Simulation summary

the gas-phase reaction GaMe2(OMe) → GaMe2 + OMe was studied in a collision-limit estimate on r²SCAN-D4//PBE0-D3(BJ) (remark: not checked against measurements), where its log10 of an upper bound on the high-pressure rate constant in s⁻¹ (200 °C) equals -22.7, its log10 of an upper bound on the high-pressure rate constant in s⁻¹ (300 °C) equals -15.5 and its log10 of an upper bound on the high-pressure rate constant in s⁻¹ (400 °C) equals -10.5.
Within a collision-limit estimate on r²SCAN-D4//PBE0-D3(BJ), the gas-phase reaction GaMe2Ph → GaMe2 + Ph (remark: not checked against measurements) is found to have a log10 of an upper bound on the high-pressure rate constant in s⁻¹ (200 °C) of -17.9, a log10 of an upper bound on the high-pressure rate constant in s⁻¹ (300 °C) of -11.4 and a log10 of an upper bound on the high-pressure rate constant in s⁻¹ (400 °C) of -6.8.
Within a collision-limit estimate on r²SCAN-D4//PBE0-D3(BJ), the gas-phase reaction Pb(OEt)2 → Pb(OEt) + OEt (remark: not checked against measurements) is found to have a log10 of an upper bound on the high-pressure rate constant in s⁻¹ (200 °C) of -8.8, a log10 of an upper bound on the high-pressure rate constant in s⁻¹ (300 °C) of -3.7 and a log10 of an upper bound on the high-pressure rate constant in s⁻¹ (400 °C) of -0.2.
the gas-phase reaction HfF → Hf + F was studied in a collision-limit estimate on CCSD(T)//PBE0-D3(BJ) (remark: not checked against measurements; spin-orbit coupling is treated only roughly), where its log10 of an upper bound on the high-pressure rate constant in s⁻¹ (200 °C) equals -57.4, its log10 of an upper bound on the high-pressure rate constant in s⁻¹ (300 °C) equals -44.7 and its log10 of an upper bound on the high-pressure rate constant in s⁻¹ (400 °C) equals -35.8.
the gas-phase reaction GaMe(OMe)2 → GaMe(OMe) + OMe was studied in a collision-limit estimate on CCSD(T)//PBE0-D3(BJ) (remark: not checked against measurements), where its log10 of an upper bound on the high-pressure rate constant in s⁻¹ (200 °C) equals -24.0, its log10 of an upper bound on the high-pressure rate constant in s⁻¹ (300 °C) equals -16.5 and its log10 of an upper bound on the high-pressure rate constant in s⁻¹ (400 °C) equals -11.2.
the gas-phase reaction Sc(iBu)3 → Sc(iBu)2 + iBu was studied in a collision-limit estimate on PBE0-D3(BJ) (remark: not checked against measurements), where its log10 of an upper bound on the high-pressure rate constant in s⁻¹ (200 °C) equals -10.9, its log10 of an upper bound on the high-pressure rate constant in s⁻¹ (300 °C) equals -5.4 and its log10 of an upper bound on the high-pressure rate constant in s⁻¹ (400 °C) equals -1.5.
Within a collision-limit estimate on ωB97M-V//PBE0-D3(BJ), the gas-phase reaction Ir(mmp)3 → Ir(mmp)2 + mmp (mmp: 1-methoxy-2-methyl-2-propoxo) (remark: not checked against measurements) is found to have a log10 of an upper bound on the high-pressure rate constant in s⁻¹ (200 °C) of -4.7, a log10 of an upper bound on the high-pressure rate constant in s⁻¹ (300 °C) of 0.0 and a log10 of an upper bound on the high-pressure rate constant in s⁻¹ (400 °C) of 3.2.
the gas-phase reaction Co(CO)3 → Co(CO)2 + CO was studied in a collision-limit estimate on ωB97M-V//PBE0-D3(BJ) (remark: not checked against measurements), where its log10 of an upper bound on the high-pressure rate constant in s⁻¹ (200 °C) equals 5.4, its log10 of an upper bound on the high-pressure rate constant in s⁻¹ (300 °C) equals 7.4 and its log10 of an upper bound on the high-pressure rate constant in s⁻¹ (400 °C) equals 8.9.
Within a collision-limit estimate on ωB97M-V//PBE0-D3(BJ), the gas-phase reaction SnCl3(hfac) → SnCl3 + hfac (hfac: hexafluoroacetylacetonato) (remark: not checked against measurements) is found to have a log10 of an upper bound on the high-pressure rate constant in s⁻¹ (200 °C) of -11.7, a log10 of an upper bound on the high-pressure rate constant in s⁻¹ (300 °C) of -6.0 and a log10 of an upper bound on the high-pressure rate constant in s⁻¹ (400 °C) of -2.0.
the gas-phase reaction SiF3Br → SiF2Br + F was studied in a collision-limit estimate on r²SCAN-D4//PBE0-D3(BJ) (remark: not checked against measurements), where its log10 of an upper bound on the high-pressure rate constant in s⁻¹ (200 °C) equals -53.1, its log10 of an upper bound on the high-pressure rate constant in s⁻¹ (300 °C) equals -40.7 and its log10 of an upper bound on the high-pressure rate constant in s⁻¹ (400 °C) equals -32.0.
Within a collision-limit estimate on ωB97M-V//PBE0-D3(BJ), the gas-phase reaction AlMe2(CF3) → AlMe(CF3) + Me (remark: not checked against measurements) is found to have a log10 of an upper bound on the high-pressure rate constant in s⁻¹ (200 °C) of -22.0, a log10 of an upper bound on the high-pressure rate constant in s⁻¹ (300 °C) of -15.1 and a log10 of an upper bound on the high-pressure rate constant in s⁻¹ (400 °C) of -10.2.
Within a collision-limit estimate on CCSD(T)//PBE0-D3(BJ), the gas-phase reaction TaMe4 → TaMe3 + Me (remark: not checked against measurements; a ground state's spin is unsure) is found to have a log10 of an upper bound on the high-pressure rate constant in s⁻¹ (200 °C) of -13.9, a log10 of an upper bound on the high-pressure rate constant in s⁻¹ (300 °C) of -8.3 and a log10 of an upper bound on the high-pressure rate constant in s⁻¹ (400 °C) of -4.4.